Compound  Case  Method  Remark  Interatomic distance between bonded W and H atoms [Å]  Length of the shortest tungsten–tungsten bond [Å]  Longest W-W bond distance [Å]  W–Si(ads) bond length [Å]
W(110) (clean surface)  surface W atom (bonded to H and 10 W, and to Si of the adsorbate; 0.1 Å above the adsorbate-free surface's top heavy atom; one of 6 alike) beside reacted trisilylamine (split into H8NSi3 (on W) and H (on W)), coverage 0.88 per nm²  r2SCAN+rVV10  other products may be lower  1.82  2.71  3.18  2.57